Computed values

formula  symmetry  method  volume [Å³/atom]
Pt2Au  P-3m1  revTPSS  15.6